| crystal | system | theory | remark | result |
|---|---|---|---|---|
| α-cristobalite SiO₂(101) surface with 4.9 single silanol groups/nm² | reaction Al-O-H* + Zr(NMe2)4 → Al-O-Zr(NMe2)3* + HNMe2 (next cycle's ligand exchange; following O-H* + AlMe3 → O-AlMe2* + CH4 and then O-AlMe2* + H2O → O-AlMe(OH)* + CH4 and then O-AlMe(OH)* + H2O → O-Al(OH)2* + CH4; the grafted Al is bonded to one O and one OH of the surface), 1.63 nm² supercell | HSE06-D3(BJ)//r2SCAN+rVV10 with a ωB97M-V cluster correction | not checked against measurements; includes a rearrangement of the surface; the starting surface has a lower form | adsorption energy before reaction (negative if bound) -2.38 eV |
| interstitial H at the (110) twin boundary in monoclinic HfO2 | most stable interstitial site, charge +1, one solute atom per 1.15 nm² | DFT-r2SCAN | not checked against measurements; no finite-size charge correction | segregation energy from an interstitial site in bulk HfO2 (negative if bound) -0.25 eV |